Calculated properties

Q: What does PBEsol give for MgCdZnSe3 in P3m1?
A: The hole mass (harmonic mean over directions) is 0.289 m_e.

Task: estimate the r²SCAN+D4 result for AlB$_3$N$_4$ in P3m1 (+2% biaxial strain in the (11-20) plane, other dimensions held).
Answer: hole mass (harmonic mean over directions) 0.901 m_e

Task: estimate the PBE result for YTaBr2Cl6 in P1 (remark: doubtful).
Answer: hole mass (harmonic mean over directions) 2.381 m_e

Task: estimate the WC result for Na3NbO8 in I-42m (remark: doubtful).
Answer: hole mass (harmonic mean over directions) 5.636 m_e

Task: estimate the LDA (VWN) result for CaAl2HfO6 in P4/mmm.
Answer: hole mass (harmonic mean over directions) 0.796 m_e

Task: estimate the WC result for In$_2$GeSiO$_7$ in Cm.
Answer: hole mass (harmonic mean over directions) 2.056 m_e

Task: estimate the PBEsol result for SnGeSi$_2$O$_8$ in Immm (at 3 GPa).
Answer: hole mass (harmonic mean over directions) 1.295 m_e

Q: What does PBE give for TiZrGe2O8 in I-4m2 (on the lattice of HfZrGe2O8)?
A: The hole mass (harmonic mean over directions) is 2.359 m_e.

Task: estimate the PBE result for Sc$_2$GaAlO$_6$ in P$\bar{6}$m2 (+0.8% uniaxial strain along [0001]).
Answer: hole mass (harmonic mean over directions) 1.184 m_e

Q: What does r²SCAN+D3(BJ) give for SbNbC2 in P63mc (at 1 GPa)?
A: The hole mass (harmonic mean over directions) is 0.482 m_e.

Task: estimate the PBE result for MgSn$_5$O$_6$ in Cm (+0.8% uniaxial strain along [010]).
Answer: hole mass (harmonic mean over directions) 1.090 m_e, energy relative to the unstrained cell 0.471 meV/atom and uniaxial stress, positive in tension 1.205 GPa

Q: What does GFN1-xTB (tight binding) give for B$_4$N$_3$P in R$\bar{3}$m (+3% shear strain between [1-100] and [11-20]) (remark: doubtful)?
A: The hole mass (harmonic mean over directions) is 1.526 m_e.